Simulation summary

When Sr4ZrPb3O12 in P-1 (-1.6% biaxial strain in the (010) plane) is calculated with CHGNet 0.3.0 (machine-learned potential), the volume per atom is 14.9 Å3/atom.